First-principles data

crystal, space group, system, functional, remark, result
"amorphous multicomponent oxide with In, Ga and Zn cations in a mole ratio of 3:1:1", -, "In atom (bonded to 6 O at 2.12 to 2.30 Å), melt-quench model no. 7, without defects", r2SCAN with semicore states, "such values missed their lab check, which had only other elements; a learned potential made the glass", ¹¹⁵In C_Q 242 MHz
zinc-blende GaP, F-43m, "vacancy of Ga, net spin 2 μB at charge -1 and 1 μB at charge -2", DFT-HSE06, such energies were too low in their lab check, "vertical optical emission energy, conduction band to defect, charge -1 before capture 1.20 eV; vertical defect-to-conduction-band transition energy, initial charge -2 1.63 eV; vertical emission energy for radiative capture of a hole by the defect in charge state -2 0.63 eV; vertical photoionization energy for hole emission from charge state -1 1.06 eV"
bare Cu(111) slab, -, "Si atom (bonded to 2 H and 2 N, and to 2 Cu of the surface) of intact adsorbed SiH2(NHtBu)2, surface concentration Γ = 0.67 nm⁻²", r2SCAN ΔSCF on r2SCAN+rVV10 geometries, not checked against measurements, "core-level Si 2p3/2 binding-energy shift (relative to Si bonded to 2 H and 2 N in gaseous SiH2(NHtBu)2, after adding the adsorbate-free surface's work function) -0.54 eV; initial-state part of the Si 2p3/2 shift (relative to Si bonded to 2 H and 2 N in gaseous SiH2(NHtBu)2, after adding the adsorbate-free surface's work function) 2.33 eV; final-state (screening) part of the Si 2p3/2 shift (relative to Si bonded to 2 H and 2 N in gaseous SiH2(NHtBu)2, after adding the adsorbate-free surface's work function) -2.87 eV"
C on Si's site near the interface of nitrided SiO2 on the polar faces of 4H-SiC, -, "3.2 Å into the 4H-SiC from interface 1, the Si face, (0001), of 4H-SiC against nitrided SiO2, at a site bonded to 4 C", HISS, one site in one model; shallow levels aren't counted, thermodynamically stable charge state with EF at the 4H-SiC valence band maximum 1 e; equilibrium defect charge with EF aligned to the bottom of the conduction band of 4H-SiC -1 e
m-ZrO2, -, "nearest-neighbor Ta_Zr–Al_Zr pair, charge +1, spin 1/2, about C1 symmetry, nucleus: Ta with 7 O at 1.95 to 2.26 Å, part of the defect, 4.04 Å from the atom with the most spin", DFT-HSE06, "transition-metal guests' couplings missed their lab check; a lower, rearranged state exists; the PAW potential made test molecules' isotropic parts too large; the isotropic part lacks core polarization; in a test radical the isotropic part was over 25% off the all-electron value", ¹⁸¹Ta principal hyperfine constant of smallest magnitude 0.52 MHz; intermediate-magnitude principal value of the ¹⁸¹Ta hyperfine coupling tensor 0.66 MHz; principal ¹⁸¹Ta hyperfine coupling constant (largest in magnitude) 1.38 MHz
non-crystalline SiO2 layer over a non-crystalline InGaZnO4 underlayer, -, O atom (bonded to 1 H at 0.96 Å and 2 In at 2.10 to 2.19 Å; bonded to the added H; 4.0 Å into the amorphous InGaZnO4 from the interface) at an O vacancy with added 2 H (charge +4; 6.0 Å into the amorphous InGaZnO4 from the interface) in a stack, r2SCAN ΔSCF on HSE06 geometries, atoms' shifts narrowly missed their lab check; one small model of the interface; includes a wider rearrangement of the stack; an unsure alignment; the passivant doesn't stay bonded at the defect, O 1s chemical shift relative to the same atom in the absence of the defect 2.10 eV
"monoclinic HfO2(001), bare and reconstructed", -, "one impact of a neutral 25 eV Ar atom, straight down the normal, aimed 1.65 Å off the O atom sitting 0.1 Å below the top and 1.17 Å off the O atom sitting 1.7 Å below the top, slab at 0 K, depth measured downward from the host's highest atom, negative above", r2SCAN molecular dynamics, "the total energy wasn't well conserved; one trajectory, not a mean", kinetic energy (KE) of the bombarding particle after 1.2 fs 25.02 eV; kinetic energy (KE) of the bombarding particle after 7.1 fs 24.94 eV; kinetic energy (KE) of the bombarding particle after 13 fs 24.33 eV; kinetic energy (KE) of the bombarding particle after 19 fs 22.29 eV; kinetic energy (KE) of the bombarding particle after 25.2 fs 19.48 eV; kinetic energy (KE) of the bombarding particle after 31.8 fs 15.18 eV
single Au adatom on a bare wurtzite ZnO (10-10) slab, -, -, transition-state theory on r2SCAN+rVV10, this method missed its lab check on barriers, jump rate per path along the easiest diffusion direction at 25 °C 3.7e+07 s⁻¹; jump rate per path along the easiest diffusion direction at 100 °C 3.1e+08 s⁻¹; jump rate per path along the easiest diffusion direction at 250 °C 3.5e+09 s⁻¹; jump rate per path along the easiest diffusion direction at 400 °C 1.3e+10 s⁻¹
"amorphous multicomponent oxide with In, Ga and Zn cations in a mole ratio of 10:1:1", -, "In atom (bonded to 5 O; 2.76 Å from the defect) at interstitial H (charge -1; as H on metal; nearest metals In at 1.8 Å, In at 2.8 Å, Zn at 2.9 Å, Ga at 3.2 Å and In at 3.2 Å)", HSE06 on r2SCAN geometries, "such values missed their lab check, which had only other elements; a learned potential made the glass; usually not the lowest form at this charge; includes a lasting rearrangement of the glass", ¹¹⁵In C_Q 258 MHz
bare Co(0001), -, "Se atom (bonded to 3 Co of the surface) of reacted H2Se (split into Se (on Co) and 2 × H (on Co)), coverage 1.19 per nm²", r2SCAN on r2SCAN+rVV10 geometries, other products may be lower, "initial-state Bader charge of Se (no core hole) -0.46 e; Bader charge on core-ionised Se, counting the hole's positive charge -0.42 e; ground-state local spin moment of Se 0.11 μ_B; site-resolved Se spin moment after core-hole creation 0.07 μ_B; Bader electron gain ΔN of the adsorbate in response to core ionization (overestimates the transferred charge) 0.95"
gas-phase formation of GeCl3F and SiClF3 from GeCl4 and SiF4 via ligand exchange, -, -, ωB97X-D3(BJ), -, ΔS_rxn at 298 K and 1 bar 24.6 J/(mol K); reaction zero-point energy change ΔE_ZPE -0.9 kJ mol⁻¹
a-Ga-Zn-O (cation ratio Ga:Zn = 1:5), -, "O atom (bonded to 1 Ga and 3 Zn; 2.77 Å from the defect) at an O vacancy (charge 0; the missing O was bonded to 5 Zn; nearest metals Zn at 1.9 Å, Zn at 2.0 Å, Zn at 2.1 Å, Zn at 2.4 Å and Zn at 2.6 Å)", DFT-r2SCAN, not checked against measurements; a learned potential made the glass; with the core hole its sign may differ, "O 1s BE shift (initial state only) vs. mean O BE of the defect-free film 0.52 eV; initial-state contribution to the O 1s binding energy shift, referenced to the same atom with no defect present 0.11 eV"